First-principles data

compound & space group & method & remark & result \\
\hline
NdNbO$_4$ (neodymium orthoniobate) & C2/c & r2SCAN & - & elastic stiffness constant C$_{44}$ 56.3 GPa; elastic stiffness constant C$_{55}$ 59.7 GPa; elastic stiffness constant C$_{66}$ 40.7 GPa; elastic stiffness constant C$_{15}$ 42.5 GPa; elastic stiffness constant C$_{25}$ 6.3 GPa; elastic stiffness constant C$_{35}$ -23.2 GPa \\
Zr$_2$MnGa$_8$ intermetallic & P4/mmm & r2SCAN & - & elastic stiffness constant C$_{11}$ 169 GPa; elastic stiffness constant C$_{12}$ 45.0 GPa; elastic stiffness constant C$_{13}$ 75.9 GPa; elastic stiffness constant C$_{33}$ 161 GPa; elastic stiffness constant C$_{44}$ 46.7 GPa; elastic stiffness constant C$_{66}$ 43.8 GPa \\
lanthanum yttrium scandium selenide La$_2$YScSe$_6$ & P2$_1$/c & r²SCAN+rVV10 & - & elastic stiffness constant C$_{44}$ 38.5 GPa; elastic stiffness constant C$_{55}$ 20.1 GPa; elastic stiffness constant C$_{66}$ 36.5 GPa; elastic stiffness constant C$_{15}$ 0.5 GPa; elastic stiffness constant C$_{25}$ 2.3 GPa; elastic stiffness constant C$_{35}$ -3.5 GPa \\
Sr$_2$Pt$_2$In intermetallic & Immm & r2SCAN & - & elastic stiffness constant C$_{44}$ 22.1 GPa; elastic stiffness constant C$_{55}$ 27.9 GPa; elastic stiffness constant C$_{66}$ 38.0 GPa \\
TeSe2 & P1 & r²SCAN+rVV10 & - & elastic stiffness constant C$_{45}$ -1.3 GPa; elastic stiffness constant C$_{46}$ 1.4 GPa; elastic stiffness constant C$_{56}$ -9.1 GPa \\
Ag$_8$Au$_3$ intermetallic & C2/m & r2SCAN & - & elastic stiffness constant C$_{46}$ 0.6 GPa \\
cadmium zinc sulfide CdZnS$_2$ & Pmn2$_1$ & r2SCAN & - & elastic stiffness constant C$_{11}$ 98.8 GPa; elastic stiffness constant C$_{12}$ 55.7 GPa; elastic stiffness constant C$_{13}$ 43.0 GPa; elastic stiffness constant C$_{22}$ 108 GPa; elastic stiffness constant C$_{23}$ 47.1 GPa; elastic stiffness constant C$_{33}$ 111 GPa \\
V$_2$MnPd$_9$ intermetallic & P4/mmm & r2SCAN & - & elastic stiffness constant C$_{11}$ 228 GPa; elastic stiffness constant C$_{12}$ 154 GPa; elastic stiffness constant C$_{13}$ 145 GPa; elastic stiffness constant C$_{33}$ 223 GPa; elastic stiffness constant C$_{44}$ 98.7 GPa; elastic stiffness constant C$_{66}$ 108 GPa \\
SrCaAl$_2$ intermetallic & Amm2 & r2SCAN & - & elastic stiffness constant C$_{11}$ 89.4 GPa; elastic stiffness constant C$_{12}$ 17.8 GPa; elastic stiffness constant C$_{13}$ 16.0 GPa; elastic stiffness constant C$_{22}$ 37.4 GPa; elastic stiffness constant C$_{23}$ 27.9 GPa; elastic stiffness constant C$_{33}$ 50.3 GPa \\
Y$_4$RuAl$_{12}$ intermetallic & Im$\bar{3}$m & r2SCAN & - & elastic stiffness constant C$_{11}$ 167 GPa; elastic stiffness constant C$_{12}$ 51.5 GPa; elastic stiffness constant C$_{44}$ 60.2 GPa \\
ZrCoAu intermetallic & Cmcm & r2SCAN & - & elastic stiffness constant C$_{11}$ 197 GPa; elastic stiffness constant C$_{12}$ 102 GPa; elastic stiffness constant C$_{13}$ 131 GPa; elastic stiffness constant C$_{22}$ 228 GPa; elastic stiffness constant C$_{23}$ 131 GPa; elastic stiffness constant C$_{33}$ 211 GPa \\
Tl2PbHfS4 & C2/c & r²SCAN+rVV10 & - & elastic stiffness constant C$_{44}$ 35.0 GPa; elastic stiffness constant C$_{55}$ 34.4 GPa; elastic stiffness constant C$_{66}$ 21.8 GPa; elastic stiffness constant C$_{15}$ -8.0 GPa; elastic stiffness constant C$_{25}$ 10.2 GPa; elastic stiffness constant C$_{35}$ -9.8 GPa \\
TmMnO$_3$ (thulium manganite) & Pnma & r²SCAN+U & - & elastic stiffness constant C$_{11}$ 265 GPa; elastic stiffness constant C$_{12}$ 166 GPa; elastic stiffness constant C$_{13}$ 111 GPa; elastic stiffness constant C$_{22}$ 290 GPa; elastic stiffness constant C$_{23}$ 129 GPa; elastic stiffness constant C$_{33}$ 289 GPa \\
Ca$_3$GaSn$_3$ intermetallic & C2/m & r2SCAN & - & elastic stiffness constant C$_{11}$ 74.1 GPa; elastic stiffness constant C$_{12}$ 30.9 GPa; elastic stiffness constant C$_{13}$ 19.7 GPa; elastic stiffness constant C$_{22}$ 70.4 GPa; elastic stiffness constant C$_{23}$ 27.9 GPa; elastic stiffness constant C$_{33}$ 90.3 GPa \\
Ni$_2$(SeO$_3$)(SeO$_4$) & Cm & r²SCAN+U+rVV10 & elastically unstable & elastic stiffness constant C$_{11}$ 40.5 GPa; elastic stiffness constant C$_{12}$ 17.3 GPa; elastic stiffness constant C$_{13}$ 16.0 GPa; elastic stiffness constant C$_{22}$ 83.6 GPa; elastic stiffness constant C$_{23}$ 6.0 GPa; elastic stiffness constant C$_{33}$ 16.0 GPa \\
Cu$_2$InTe$_2$S & Cc & r²SCAN+rVV10 & - & elastic stiffness constant C$_{46}$ -6.0 GPa \\
LiNO2·H2O & P21/c & r²SCAN+rVV10 & - & elastic stiffness constant C$_{11}$ 39.2 GPa; elastic stiffness constant C$_{12}$ 12.0 GPa; elastic stiffness constant C$_{13}$ 10.8 GPa; elastic stiffness constant C$_{22}$ 61.7 GPa; elastic stiffness constant C$_{23}$ 14.5 GPa; elastic stiffness constant C$_{33}$ 65.9 GPa \\
Ni$_2$PdBi$_4$ intermetallic & C2/m & r2SCAN & - & elastic stiffness constant C$_{11}$ 101 GPa; elastic stiffness constant C$_{12}$ 55.3 GPa; elastic stiffness constant C$_{13}$ 40.4 GPa; elastic stiffness constant C$_{22}$ 124 GPa; elastic stiffness constant C$_{23}$ 51.4 GPa; elastic stiffness constant C$_{33}$ 108 GPa \\
marcasite-type ruthenium diantimonide & - & r2SCAN & - & elastic stiffness constant C$_{44}$ 53.4 GPa; elastic stiffness constant C$_{55}$ 102 GPa; elastic stiffness constant C$_{66}$ 123 GPa \\
Ag$_2$SbTe$_5$ & P$\bar{1}$ & r²SCAN+rVV10 & - & elastic stiffness constant C$_{45}$ -0.2 GPa; elastic stiffness constant C$_{46}$ 0.0 GPa; elastic stiffness constant C$_{56}$ 0.0 GPa \\
TbMn$_2$ intermetallic & Cmcm & r2SCAN & - & elastic stiffness constant C$_{11}$ 119 GPa; elastic stiffness constant C$_{12}$ 29.4 GPa; elastic stiffness constant C$_{13}$ 15.8 GPa; elastic stiffness constant C$_{22}$ 98.8 GPa; elastic stiffness constant C$_{23}$ 27.1 GPa; elastic stiffness constant C$_{33}$ 121 GPa \\
Ga2Te5 & C2/m & r²SCAN+rVV10 & - & elastic stiffness constant C$_{11}$ 26.5 GPa; elastic stiffness constant C$_{12}$ 10.5 GPa; elastic stiffness constant C$_{13}$ 11.3 GPa; elastic stiffness constant C$_{22}$ 72.6 GPa; elastic stiffness constant C$_{23}$ 17.8 GPa; elastic stiffness constant C$_{33}$ 33.3 GPa \\
ScZr$_2$Ni intermetallic & Cmcm & r2SCAN & - & elastic stiffness constant C$_{11}$ 153 GPa; elastic stiffness constant C$_{12}$ 55.1 GPa; elastic stiffness constant C$_{13}$ 71.8 GPa; elastic stiffness constant C$_{22}$ 119 GPa; elastic stiffness constant C$_{23}$ 72.2 GPa; elastic stiffness constant C$_{33}$ 137 GPa \\
C20H22O4 & C2 & r²SCAN+rVV10 & - & elastic stiffness constant C$_{44}$ 4.8 GPa; elastic stiffness constant C$_{55}$ 8.0 GPa; elastic stiffness constant C$_{66}$ 3.7 GPa; elastic stiffness constant C$_{15}$ 1.8 GPa; elastic stiffness constant C$_{25}$ -2.2 GPa; elastic stiffness constant C$_{35}$ 5.1 GPa \\